Simulation summary

Sn2(SO4)3 (P-1) by r2SCAN -> G-modulus 22.9 GPa, modulus of elasticity 55.5 GPa, Poisson's coefficient ν 0.21, mass per unit volume 3.76 g cm⁻³, incompressibility K 31.1 GPa, universal elastic anisotropy index 0.95
Au3Ge (Pmm2) by r2SCAN -> E_form 0.1 eV/atom